Simulation summary

Calculations on the reaction Si-O + HBr → Si-Br + H-O of one molecule with one Si-O bond in organosilicate glass (SiCOH) with two methyl groups to three Si (modelled as Si27C18O45H54) (at one 1.62 Å bond picked as typical, with the attacked Si bonded to 4 O, and the leaving O to 2 Si at an angle of 139° to the bond) with r2SCAN on r2SCAN+rVV10 geometries (remark: the same calculation in r2SCAN+rVV10 missed its lab check on reaction energies; the glass is a bond-switching model) yield a ΔEr with respect to the isolated gas molecule and the empty glass host (exothermic if < 0) of 0.75 eV.

Calculations on Si2* → 2 Si* on Al/Rh-terminated RhAl(110) with r2SCAN+rVV10//rev-vdW-DF2 (remark: not checked against measurements; an adsorbate's atoms are at most weakly bonded to each other) yield a ΔE of reaction with adsorbates at infinite separation of -0.10 eV.

Calculations on the dissociation of adsorbed cyclo[CH(SiH3)CHCHCHCH] into adsorbed Cp and SiH3 on the Si-terminated TiSi(210) surface (lattice parameters b < c < a) with r2SCAN+rVV10//rev-vdW-DF2 (remark: not checked against measurements) yield a ΔE of reaction with adsorbates at infinite separation of -0.62 eV.

With rev-vdW-DF2, we obtain for the decomposition of surface-bound MoH2 to surface-bound MoH and hydrogen adatom on Mo(111) (remark: this method puts whole depositions too far uphill) a ΔE of reaction with adsorbates at infinite separation of 0.15 eV.

Calculations on the reaction Si-Si + NH3 → Si-NH2 + H-Si of one molecule with one Si-Si bond in amorphous Si40C44H60 (SiC:H, [H] = 42 at.%) (at one 2.39 Å bond picked for a low transition state, with the attacked Si bonded to 2 C and 2 Si, and the leaving Si to 1 H, 2 C and 1 Si at angles of 98°, 116° and 116° to the bond) with r2SCAN+rVV10 (remark: this method missed its lab check on reaction energies; the glass is a bond-switching model) yield a ΔEr with respect to the isolated gas molecule and the empty glass host (exothermic if < 0) of -0.09 eV.

Calculations on the reaction RuCp2 → C10H9Ru* + H* (by C-H scission; RuCp2 = bis(cyclopentadienyl)ruthenium) at a full inhibitor layer of 3-hexyne (bound by hexyne → C6H9* + ½ H2; 3.2 per nm²), less one molecule per cell, on bare Ru(0001) (1.57 nm² cell) with rev-vdW-DF2//r2SCAN+rVV10 (remark: not checked against measurements) yield a ΔE, separated reactants → adsorbed products of 0.47 eV.

Calculations on the reaction Ru(tmm)(CO)3 → Ru(tmm)(CO)2* + CO (Ru(tmm)(CO)3 = tricarbonyl(trimethylenemethane)ruthenium) at a full inhibitor layer of (dimethylamino)trimethylsilane (bound by SiMe3(NMe2) + H* → SiC3H9* + C2H7N; 2.7 per nm²), less one molecule per cell, on amorphous WO3 with 4.1 OH per nm² (a model of tungsten's native oxide) (1.46 nm² cell) with rev-vdW-DF2//r2SCAN+rVV10 (remark: not checked against measurements; one patch of a glass that a learned potential made) yield a ΔE, separated reactants → adsorbed products of 0.79 eV and an overall energy change of reaction from isolated reactants to isolated products of 0.93 eV.

With r2SCAN+rVV10, we obtain for the etch step (*Ge)2(*GeF)SiF + H(g) → (*Ge)2SiHF + *GeF• (H• breaking the Si-Ge dimer bond, from the Si side) on (100)-(2×1) Si0.5Ge0.5 with one F on each dimer atom (at a site where one Si atom starts bonded to F at 1.59, Ge at 2.38, Ge at 2.39, Ge at 2.46 Å, 1.22 nm² cell) (remark: not checked against measurements; one random arrangement of the alloy) a reaction energy from the separated reactants to the product of -1.86 eV.